NbRh2 [Fd-3m] by SG4 → DOS within ~0.2 eV of EF 1.435 states/eV per atom, Hill shear modulus 116.1 GPa, Young's modulus (Voigt–Reuss–Hill average) 303.7 GPa, elastic tensor component C11 379.4 GPa, elastic tensor component C12 205.6 GPa, elastic tensor component C44 140.9 GPa
PbInN [P4/nmm] by r2SCAN+rVV10 → DOS within ~0.2 eV of EF 0.309 states/eV per atom
TaTi2C2N [P3m1] by HSE12+SOC → DOS within ~0.2 eV of EF 0.237 states/eV per atom
SrCd2As2 [R-3m] by optB88-vdW → DOS within ~0.2 eV of EF 0.072 states/eV per atom
Ba2SrCd2 [P-3m1] by DFT (LDA) → DOS within ~0.2 eV of EF 0.972 states/eV per atom
Hf2Nb2Zn [I4/mmm] by r2SCAN+SOC → DOS within ~0.2 eV of EF 0.976 states/eV per atom
TiCu2Ga [P4/mmm] by rev-vdW-DF2 → DOS within ~0.2 eV of EF 1.016 states/eV per atom, average electron speed at the Fermi level 3.088 10⁵ m/s
Zr2AgZn [P4/mmm] by TPSS → DOS within ~0.2 eV of EF 0.912 states/eV per atom, average electron speed at the Fermi level 3.375 10⁵ m/s